Calculated properties

Within DFT-LDA, layered hexagonal (held flat) AlN with Ge on 12.5% of the cation sites and compensating vacancies on 4.17% of the cation sites (stress-free, one quasi-random Al40Ge6N48 cell) (remark: not checked against measurements) is found to have a ΔE relative to wurtzite of 190.1 meV per formula unit.
calcium and titanium co-doped GaN, rocksalt phase, at 25% and 25% of the cation sites, respectively (fully relaxed, single Ga$_{24}$Ca$_{12}$Ti$_{12}$N$_{48}$ SQS) was studied in r2SCAN meta-GGA (remark: the same calculation in r2SCAN+rVV10 missed its lab check), where its ΔE relative to wurtzite equals 283.4 meV per formula unit.